Relaxed structures from a DFT study of Sc on Si's site at the Si core of the Frank partial of vacancy type in SiC (P63mc)

They can include metastable forms and reference structures, such as a clean host or a free molecule. Learned potentials proposed many of the starting structures, and made any amorphous part.

The defect in the dipole's cell (C360ScSi359, charge -1), relaxed in r2SCAN:
720
Lattice="15.9459 -19.0004 0.0069 16.0182 19.0004 0.1043 0 0 12.3107" pbc="T T T"
C 15.936 -9.074 0.031
Si 19.473 -8.435 0.046
C 14.198 -6.488 0.047
C 21.251 -8.999 0.051
Si 24.798 -8.042 0.065
C 19.481 -6.547 0.065
Si 15.984 -5.929 0.062
Si 21.236 -5.865 0.068
C 16.035 -4.058 0.094
C 21.251 -4.001 0.082
C 10.712 -3.707 0.063
Si 17.8 -3.434 0.096
Si 12.552 -3.336 0.095
C 17.879 -1.561 0.128
Si 16.138 -0.932 0.142
Si 21.347 -0.909 0.098
C 21.162 0.909 0.113
Si 19.478 1.56 0.13
C 8.987 2.862 0.117
C 19.47 3.431 0.117
Si 10.732 3.744 0.148
Si 21.228 4.011 0.098
Si 16.028 4.058 0.136
C 10.687 5.602 0.112
Si 7.115 5.744 0.065
C 16.007 5.932 0.113
C 21.264 5.869 0.09
Si 12.456 6.373 0.113
Si 17.768 6.575 0.104
C 7.125 7.651 0.064
C 12.467 8.251 0.094
C 17.766 8.467 0.088
Si 10.659 8.679 0.086
Si 15.991 9.079 0.088
C 10.663 10.559 0.068
C 12.695 -1.51 0.173
Si 10.983 -0.871 0.226
C 16.122 0.933 0.17
Si 14.388 1.551 0.193
C 14.289 3.41 0.15
C 11.044 0.918 0.284
Si 9.224 1.022 0.392
Si 6.354 0.231 1.224
C 8.001 -3.317 1.407
Si 4.458 -2.305 1.424
C 4.493 -0.356 1.352
Si 0.788 0.322 1.442
C 25.343 0.353 1.369
C 16.781 -16.754 1.482
C 18.615 -14.201 1.524
C 13.229 -14.041 1.514
Si 15.024 -13.492 1.522
Si 20.403 -13.519 1.549
C 15.04 -11.571 1.547
C 9.728 -11.101 1.526
Si 13.281 -10.826 1.542
C 7.945 -8.385 1.506
Si 11.513 -8.149 1.542
C 6.166 -5.672 1.48
Si 7.972 -5.224 1.465
C 2.63 -2.901 1.454
Si 24.289 -1.136 1.496
Si 27.182 0.51 1.544
Si 22.109 1.542 1.533
C 6.348 2.285 1.481
Si 2.66 2.877 1.476
C 20.4 -11.589 1.574
Si 18.606 -10.997 1.563
C 18.598 -9.096 1.58
C 13.265 -8.931 1.557
C 23.924 -8.751 1.602
Si 16.83 -8.456 1.576
Si 22.117 -8.307 1.595
C 16.848 -6.565 1.598
C 22.117 -6.44 1.606
C 11.522 -6.265 1.557
Si 18.614 -5.933 1.606
Si 13.341 -5.832 1.588
Si 23.864 -5.715 1.604
C 18.655 -4.058 1.63
C 13.402 -3.982 1.63
C 23.842 -3.898 1.602
Si 15.187 -3.417 1.637
Si 20.409 -3.395 1.629
Si 9.82 -3.012 1.605
Si 25.509 -3.009 1.594
C 29.115 -2.938 1.587
C 30.9 -0.308 1.564
C 27.356 2.508 1.596
Si 29.171 3.018 1.6
Si 8.036 3.305 1.63
C 22.06 3.389 1.627
Si 23.869 3.78 1.618
C 8.027 5.216 1.617
C 23.921 5.648 1.607
C 18.638 5.936 1.646
Si 25.744 5.99 1.621
Si 9.775 6.095 1.643
Si 15.124 6.537 1.649
Si 20.415 6.512 1.635
C 9.796 7.978 1.627
Si 7.981 8.372 1.605
C 15.122 8.423 1.631
C 20.415 8.396 1.622
Si 23.993 8.721 1.616
Si 13.329 8.94 1.629
Si 18.655 9.08 1.623
C 13.32 10.839 1.611
C 18.641 10.979 1.608
Si 11.511 11.296 1.605
Si 22.203 11.416 1.605
Si 16.858 11.634 1.607
C 11.499 13.208 1.594
C 16.843 13.556 1.592
Si 13.219 14.089 1.592
Si 18.639 14.175 1.583
Si 14.974 16.755 1.573
C 15.281 -1.553 1.679
C 20.512 -1.531 1.658
Si 13.554 -0.915 1.71
Si 18.747 -0.929 1.667
C 13.568 0.926 1.742
C 18.707 0.935 1.707
Si 16.965 1.564 1.707
C 11.678 3.32 1.698
C 16.893 3.441 1.676
Si 13.409 3.989 1.686
Si 18.64 4.06 1.662
C 13.37 5.84 1.655
C 9.952 -1.18 1.794
Si 11.829 1.506 1.798
C 8.765 -0.07 2.04
C 7.284 -0.56 2.608
Si 7.182 -2.51 2.901
Si 3.565 0.305 2.926
C 14.039 -16.695 3.027
Si 15.867 -16.101 3.028
Si 8.847 -7.85 3.045
C 8.834 -5.948 3.022
Si 5.314 -4.946 3.012
C 5.348 -3.002 2.973
C 1.721 -0.325 2.969
C 3.585 2.237 3.006
Si 5.401 2.907 3.029
C 15.911 -14.173 3.056
Si 17.708 -13.557 3.067
Si 12.37 -13.308 3.057
C 17.716 -11.637 3.095
C 12.381 -11.387 3.077
Si 15.94 -10.97 3.09
Si 21.263 -10.887 3.122
Si 10.634 -10.573 3.067
C 15.936 -9.073 3.108
C 21.252 -8.999 3.128
C 10.6 -8.677 3.074
Si 14.178 -8.367 3.102
Si 19.475 -8.432 3.124
Si 24.798 -8.044 3.143
C 14.199 -6.487 3.125
C 19.486 -6.541 3.143
C 24.801 -6.175 3.142
Si 15.985 -5.928 3.14
Si 21.243 -5.857 3.146
Si 10.663 -5.572 3.095
Si 26.527 -5.275 3.141
C 10.712 -3.708 3.141
Si 23.019 -3.296 3.144
C 26.503 -3.349 3.137
Si 28.169 -2.328 3.126
C 23.237 -1.371 3.138
C 28.084 -0.282 3.101
Si 29.963 0.349 3.107
Sc 24.204 1.03 3.08
Si 26.491 3.282 3.142
C 5.381 4.87 3.081
Si 7.115 5.744 3.143
C 7.125 7.652 3.142
C 10.663 10.56 3.146
C 21.304 10.85 3.146
C 15.974 10.982 3.149
Si 14.174 11.552 3.147
Si 19.539 11.588 3.144
C 14.149 13.492 3.134
C 19.53 13.509 3.125
Si 15.929 14.189 3.128
C 15.907 16.116 3.112
Si 17.729 16.751 3.096
C 16.037 -4.057 3.17
C 21.272 -3.985 3.161
Si 17.803 -3.433 3.172
Si 12.552 -3.337 3.172
C 17.883 -1.56 3.201
C 12.693 -1.511 3.25
Si 16.141 -0.934 3.217
Si 21.413 -0.894 3.187
C 16.13 0.93 3.243
C 21.41 0.953 3.243
Si 19.605 1.567 3.227
C 8.987 2.862 3.194
C 24.65 3.128 3.15
C 14.294 3.41 3.227
C 19.496 3.429 3.204
Si 10.732 3.744 3.225
Si 21.252 3.993 3.191
Si 16.033 4.058 3.213
C 26.596 5.234 3.155
C 10.686 5.603 3.189
C 16.009 5.931 3.19
C 21.276 5.856 3.176
Si 23.078 6.33 3.154
Si 12.456 6.374 3.19
Si 17.77 6.573 3.182
C 23.075 8.209 3.155
C 12.467 8.252 3.171
C 17.767 8.466 3.165
Si 10.659 8.679 3.163
Si 21.322 8.958 3.158
Si 15.991 9.079 3.166
Si 10.982 -0.871 3.303
Si 14.393 1.55 3.267
C 11.042 0.917 3.361
Si 9.223 1.022 3.47
Si 6.354 0.231 4.302
C 4.493 -0.356 4.429
Si 7.972 -5.224 4.542
C 8 -3.317 4.485
C 2.63 -2.901 4.532
Si 4.458 -2.305 4.502
Si 0.79 0.323 4.521
C 16.782 -16.753 4.56
C 18.616 -14.2 4.602
C 13.232 -14.039 4.592
Si 15.026 -13.49 4.599
Si 20.403 -13.519 4.627
C 15.041 -11.57 4.624
C 9.73 -11.098 4.604
Si 18.606 -10.996 4.64
Si 13.282 -10.825 4.618
C 13.266 -8.93 4.634
C 7.945 -8.384 4.584
Si 11.513 -8.148 4.619
C 11.521 -6.265 4.634
C 6.166 -5.672 4.558
C 30.904 -0.308 4.646
C 6.347 2.285 4.558
Si 2.66 2.877 4.554
C 20.4 -11.589 4.652
C 18.599 -9.095 4.657
C 23.924 -8.75 4.68
Si 16.83 -8.456 4.653
Si 22.117 -8.307 4.672
C 16.848 -6.565 4.675
C 22.117 -6.44 4.683
Si 18.616 -5.932 4.684
Si 13.341 -5.832 4.665
Si 23.865 -5.717 4.681
C 18.658 -4.057 4.704
C 13.402 -3.983 4.707
C 23.845 -3.9 4.684
Si 15.187 -3.417 4.713
Si 20.412 -3.392 4.702
Si 9.819 -3.012 4.683
Si 25.516 -3.02 4.686
C 29.117 -2.938 4.667
C 20.521 -1.526 4.72
Si 24.306 -1.145 4.736
Si 18.754 -0.93 4.735
C 25.413 0.322 4.733
Si 27.234 0.499 4.657
C 27.367 2.51 4.676
Si 29.179 3.022 4.674
Si 8.036 3.305 4.707
Si 23.881 3.806 4.675
Si 18.645 4.057 4.744
C 8.027 5.216 4.694
C 23.924 5.662 4.7
C 13.37 5.84 4.732
C 18.64 5.934 4.723
Si 25.748 5.997 4.692
Si 9.775 6.095 4.72
Si 15.124 6.537 4.725
Si 20.417 6.511 4.713
C 9.796 7.979 4.704
Si 7.981 8.372 4.683
C 15.122 8.423 4.708
C 20.416 8.395 4.699
Si 23.993 8.723 4.695
Si 13.329 8.941 4.706
Si 18.655 9.079 4.7
C 13.319 10.839 4.689
C 18.641 10.979 4.686
Si 11.511 11.296 4.684
Si 22.203 11.417 4.683
Si 16.858 11.634 4.685
C 11.498 13.209 4.676
C 16.842 13.556 4.669
Si 13.22 14.089 4.672
Si 18.639 14.175 4.661
Si 14.976 16.756 4.652
C 15.281 -1.553 4.753
Si 13.553 -0.916 4.785
C 13.567 0.926 4.813
C 18.736 0.935 4.761
Si 16.98 1.564 4.767
C 11.678 3.32 4.774
C 16.898 3.44 4.751
C 22.081 3.382 4.756
Si 13.409 3.989 4.761
C 9.951 -1.18 4.872
Si 11.828 1.505 4.872
Si 22.178 1.546 4.925
C 8.765 -0.07 5.117
C 7.283 -0.56 5.686
Si 7.182 -2.51 5.979
C 1.722 -0.324 6.048
Si 3.565 0.305 6.004
Si 24.548 1.26 6.039
C 14.044 -16.693 6.106
Si 15.87 -16.099 6.106
C 15.913 -14.172 6.134
Si 17.709 -13.556 6.145
Si 12.378 -13.3 6.134
Si 10.634 -10.571 6.144
Si 8.847 -7.849 6.123
C 8.834 -5.948 6.099
Si 5.314 -4.946 6.09
C 5.348 -3.002 6.05
C 3.586 2.237 6.084
Si 5.402 2.907 6.107
C 17.716 -11.636 6.172
C 12.383 -11.383 6.154
Si 15.94 -10.97 6.167
Si 21.263 -10.886 6.199
C 15.936 -9.073 6.186
C 21.252 -8.998 6.206
C 10.6 -8.676 6.153
Si 14.178 -8.367 6.179
Si 19.473 -8.434 6.202
Si 24.798 -8.042 6.222
C 14.198 -6.487 6.202
C 19.482 -6.546 6.22
C 24.801 -6.173 6.221
Si 15.985 -5.929 6.217
Si 21.237 -5.864 6.224
Si 10.663 -5.572 6.173
Si 26.528 -5.272 6.226
C 16.036 -4.058 6.246
C 21.256 -3.999 6.239
C 10.712 -3.707 6.218
Si 17.802 -3.434 6.247
Si 12.552 -3.336 6.249
Si 22.997 -3.32 6.229
C 26.508 -3.348 6.226
Si 28.175 -2.329 6.209
C 23.162 -1.432 6.227
C 28.116 -0.277 6.197
Si 29.977 0.351 6.197
C 24.696 3.095 6.215
Si 26.545 3.32 6.216
C 5.381 4.87 6.159
C 26.599 5.248 6.231
Si 7.115 5.744 6.221
Si 23.073 6.337 6.235
C 7.126 7.652 6.22
C 23.073 8.213 6.235
C 12.467 8.252 6.249
C 17.766 8.466 6.242
Si 10.659 8.679 6.241
Si 21.32 8.96 6.236
Si 15.991 9.079 6.243
C 10.663 10.56 6.224
C 21.303 10.852 6.224
C 15.974 10.982 6.227
Si 14.174 11.552 6.225
Si 19.539 11.589 6.221
C 14.149 13.492 6.212
C 19.53 13.509 6.203
Si 15.93 14.189 6.207
C 15.907 16.116 6.192
Si 17.729 16.751 6.175
C 17.883 -1.56 6.269
C 12.693 -1.511 6.325
Si 16.14 -0.933 6.288
Si 21.372 -0.91 6.282
C 16.13 0.932 6.305
Si 14.392 1.55 6.336
Si 19.54 1.556 6.331
C 8.987 2.862 6.271
C 14.292 3.41 6.302
C 19.487 3.428 6.289
Si 10.731 3.744 6.301
Si 21.243 4.004 6.289
Si 16.031 4.057 6.287
C 10.686 5.602 6.266
C 16.008 5.931 6.266
C 21.27 5.863 6.259
Si 12.456 6.374 6.267
Si 17.769 6.574 6.258
Si 10.982 -0.871 6.38
C 11.041 0.917 6.436
C 21.273 0.918 6.394
Si 9.222 1.022 6.546
Si 6.354 0.231 7.38
C 4.494 -0.356 7.507
C 16.783 -16.753 7.639
C 6.167 -5.671 7.636
Si 7.972 -5.223 7.62
C 8.001 -3.316 7.562
C 2.631 -2.901 7.61
Si 4.458 -2.305 7.58
Si 0.793 0.323 7.602
C 6.348 2.285 7.636
Si 2.661 2.877 7.632
C 18.616 -14.2 7.68
C 13.231 -14.038 7.67
Si 15.027 -13.49 7.677
Si 20.403 -13.519 7.705
C 15.041 -11.569 7.702
C 20.4 -11.589 7.73
C 9.728 -11.097 7.681
Si 18.606 -10.997 7.718
Si 13.283 -10.824 7.697
C 18.598 -9.097 7.735
C 13.266 -8.93 7.712
Si 16.829 -8.457 7.731
C 7.945 -8.383 7.662
Si 22.118 -8.307 7.75
Si 11.513 -8.148 7.697
C 11.521 -6.264 7.712
Si 13.341 -5.832 7.743
C 29.118 -2.938 7.749
Si 24.228 -1.09 7.749
C 30.909 -0.308 7.73
C 25.248 0.477 7.663
Si 27.186 0.526 7.706
C 16.843 13.556 7.747
Si 18.64 14.175 7.739
Si 14.977 16.755 7.732
C 23.924 -8.751 7.758
C 16.845 -6.567 7.753
C 22.119 -6.439 7.761
Si 18.611 -5.936 7.761
Si 23.868 -5.712 7.761
C 18.648 -4.064 7.783
C 13.401 -3.982 7.784
C 23.849 -3.895 7.765
Si 15.186 -3.417 7.79
Si 20.399 -3.403 7.783
Si 9.82 -3.011 7.761
Si 25.499 -2.971 7.761
C 15.28 -1.553 7.827
C 20.488 -1.545 7.805
Si 18.731 -0.934 7.816
C 18.672 0.93 7.846
Si 16.946 1.564 7.848
C 27.365 2.52 7.752
Si 29.183 3.023 7.753
Si 8.036 3.305 7.785
C 16.886 3.442 7.829
C 22.083 3.367 7.825
Si 23.876 3.797 7.763
Si 13.407 3.989 7.837
Si 18.633 4.061 7.822
C 8.027 5.216 7.772
C 23.927 5.649 7.764
C 13.369 5.84 7.809
C 18.634 5.938 7.8
Si 25.75 6 7.773
Si 9.775 6.095 7.798
Si 15.123 6.537 7.802
Si 20.41 6.516 7.792
C 9.796 7.978 7.782
Si 7.981 8.372 7.761
C 15.122 8.423 7.785
C 20.413 8.399 7.777
Si 23.992 8.725 7.773
Si 13.328 8.94 7.784
Si 18.653 9.081 7.778
C 13.319 10.839 7.767
C 18.641 10.98 7.763
Si 11.511 11.296 7.763
Si 22.203 11.418 7.761
Si 16.858 11.635 7.763
C 11.499 13.208 7.757
Si 13.22 14.088 7.751
C 9.953 -1.18 7.95
Si 13.553 -0.915 7.86
C 13.565 0.927 7.886
Si 11.827 1.506 7.947
C 11.676 3.32 7.851
Si 22.153 1.517 7.983
C 8.767 -0.07 8.195
C 7.285 -0.56 8.764
C 5.348 -3.001 9.128
Si 7.183 -2.51 9.057
C 1.726 -0.325 9.126
Si 3.567 0.305 9.082
C 14.039 -16.693 9.184
Si 15.869 -16.1 9.184
C 15.911 -14.173 9.212
Si 17.709 -13.557 9.223
Si 12.376 -13.301 9.213
C 12.382 -11.384 9.232
Si 15.94 -10.971 9.246
Si 10.634 -10.572 9.224
C 10.6 -8.677 9.23
Si 8.848 -7.848 9.201
C 8.835 -5.947 9.177
Si 5.314 -4.946 9.168
Si 24.433 1.284 9.155
C 3.586 2.237 9.162
Si 5.402 2.907 9.184
C 5.381 4.87 9.236
C 17.716 -11.637 9.25
Si 21.263 -10.886 9.277
C 15.935 -9.074 9.264
C 21.252 -8.998 9.284
Si 14.177 -8.367 9.257
Si 19.473 -8.435 9.279
Si 24.799 -8.044 9.299
C 14.197 -6.488 9.28
C 19.481 -6.547 9.298
C 24.802 -6.175 9.299
Si 15.982 -5.93 9.295
Si 21.237 -5.866 9.302
Si 10.663 -5.571 9.251
Si 26.522 -5.266 9.299
C 16.031 -4.059 9.325
C 21.254 -4.002 9.316
C 10.713 -3.707 9.296
Si 17.795 -3.437 9.326
Si 12.553 -3.336 9.327
Si 22.992 -3.312 9.301
C 26.494 -3.339 9.298
Si 28.159 -2.33 9.282
C 23.146 -1.419 9.29
C 28.056 -0.273 9.257
Si 29.957 0.353 9.265
C 8.987 2.862 9.349
C 24.689 3.107 9.291
Si 26.533 3.318 9.298
C 26.597 5.247 9.309
C 10.687 5.602 9.344
Si 7.115 5.744 9.298
C 16.004 5.933 9.344
C 21.267 5.86 9.33
Si 23.072 6.327 9.311
Si 12.456 6.373 9.345
Si 17.765 6.576 9.336
C 7.126 7.651 9.297
C 23.073 8.207 9.31
C 12.468 8.251 9.327
C 17.765 8.468 9.319
Si 10.659 8.678 9.319
Si 21.32 8.96 9.312
Si 15.99 9.08 9.321
C 10.663 10.558 9.302
C 21.304 10.852 9.301
C 15.974 10.982 9.305
Si 14.175 11.552 9.303
Si 19.539 11.589 9.299
C 14.15 13.491 9.29
C 19.53 13.509 9.281
Si 15.931 14.188 9.284
C 15.909 16.115 9.269
Si 17.731 16.751 9.253
C 17.868 -1.565 9.351
C 12.696 -1.51 9.404
Si 16.131 -0.933 9.368
Si 21.346 -0.908 9.351
C 16.105 0.931 9.386
C 21.202 0.915 9.434
Si 14.378 1.551 9.416
Si 19.497 1.555 9.394
C 14.285 3.41 9.38
C 19.475 3.429 9.36
Si 10.732 3.743 9.38
Si 21.237 3.997 9.355
Si 16.022 4.059 9.365
Si 10.984 -0.871 9.458
C 11.045 0.918 9.515
Si 9.225 1.022 9.624
Si 6.355 0.231 10.458
C 8.001 -3.316 10.64
C 4.495 -0.356 10.586
C 16.781 -16.754 10.716
C 13.229 -14.039 10.747
C 7.945 -8.384 10.739
C 6.167 -5.671 10.713
Si 7.972 -5.223 10.698
C 2.631 -2.901 10.688
Si 4.459 -2.305 10.657
Si 0.789 0.323 10.674
C 25.227 0.484 10.723
C 6.348 2.285 10.714
Si 2.66 2.877 10.71
C 18.616 -14.201 10.758
Si 15.025 -13.491 10.755
Si 20.403 -13.519 10.782
C 15.04 -11.57 10.78
C 20.4 -11.589 10.807
C 9.727 -11.099 10.759
Si 18.605 -10.997 10.796
Si 13.282 -10.825 10.775
C 18.597 -9.097 10.812
C 13.266 -8.93 10.79
C 23.924 -8.751 10.836
Si 16.829 -8.457 10.809
Si 22.118 -8.307 10.828
Si 11.513 -8.148 10.775
C 16.844 -6.568 10.831
C 22.118 -6.439 10.839
C 11.521 -6.265 10.79
Si 18.61 -5.937 10.839
Si 13.341 -5.832 10.821
Si 23.867 -5.711 10.836
C 23.846 -3.895 10.836
Si 9.82 -3.011 10.838
Si 25.493 -2.964 10.836
C 29.115 -2.937 10.82
Si 24.216 -1.078 10.809
C 30.901 -0.308 10.797
Si 27.163 0.524 10.791
C 27.359 2.517 10.829
Si 29.177 3.02 10.833
Si 23.867 3.789 10.846
C 8.027 5.215 10.85
C 23.925 5.645 10.844
Si 7.981 8.372 10.839
C 13.319 10.838 10.844
C 18.641 10.98 10.841
Si 11.511 11.296 10.838
Si 22.203 11.417 10.839
Si 16.858 11.635 10.84
C 11.499 13.208 10.828
C 16.843 13.556 10.825
Si 13.219 14.089 10.825
Si 18.64 14.175 10.816
Si 14.974 16.755 10.806
C 18.644 -4.065 10.861
C 13.401 -3.982 10.863
Si 15.186 -3.417 10.87
Si 20.394 -3.407 10.858
C 15.282 -1.552 10.912
C 20.476 -1.551 10.879
Si 13.554 -0.915 10.942
Si 18.722 -0.933 10.892
C 18.639 0.928 10.914
Si 16.927 1.565 10.923
Si 8.037 3.305 10.863
C 11.676 3.32 10.931
C 16.879 3.443 10.905
C 22.073 3.368 10.886
Si 13.407 3.989 10.918
Si 18.626 4.064 10.892
C 13.369 5.84 10.888
C 18.632 5.94 10.875
Si 25.746 5.996 10.853
Si 9.775 6.094 10.876
Si 15.123 6.537 10.882
Si 20.409 6.519 10.865
C 9.796 7.978 10.86
C 15.122 8.423 10.864
C 20.413 8.4 10.852
Si 23.992 8.723 10.85
Si 13.329 8.94 10.862
Si 18.653 9.081 10.855
C 9.954 -1.18 11.027
C 13.567 0.927 10.973
Si 11.828 1.506 11.03
Si 22.137 1.504 10.959
C 8.767 -0.07 11.273
C 7.285 -0.56 11.841
Si 7.183 -2.51 12.135
Si 5.314 -4.946 12.245
C 5.348 -3.002 12.206
C 1.721 -0.325 12.202
Si 3.565 0.305 12.159
C 3.585 2.237 12.239
C 14.038 -16.694 12.261
Si 15.866 -16.1 12.262
C 15.911 -14.173 12.289
Si 17.708 -13.557 12.3
Si 12.373 -13.304 12.291
C 17.716 -11.637 12.328
C 12.381 -11.386 12.31
Si 15.939 -10.971 12.324
Si 10.633 -10.574 12.302
C 10.6 -8.678 12.308
Si 14.178 -8.367 12.335
Si 8.847 -7.85 12.278
C 8.834 -5.948 12.255
Si 10.663 -5.572 12.328
C 28.086 -0.275 12.325
Si 29.96 0.351 12.336
Si 24.429 1.255 12.297
Si 5.401 2.907 12.262
C 5.381 4.87 12.314
C 15.907 16.116 12.345
Si 17.729 16.751 12.329
Si 21.263 -10.887 12.354
C 24.801 -6.173 12.375
Si 26.526 -5.27 12.37
Si 22.989 -3.317 12.369
C 26.503 -3.349 12.364
Si 28.165 -2.326 12.356
C 23.14 -1.429 12.351
C 24.686 3.092 12.369
Si 26.526 3.309 12.376
C 26.595 5.242 12.388
Si 23.072 6.329 12.387
C 23.073 8.209 12.387
Si 21.32 8.958 12.39
C 21.304 10.85 12.379
C 15.974 10.982 12.382
Si 14.174 11.552 12.38
Si 19.539 11.588 12.377
C 14.149 13.492 12.366
C 19.53 13.509 12.359
Si 15.93 14.189 12.361
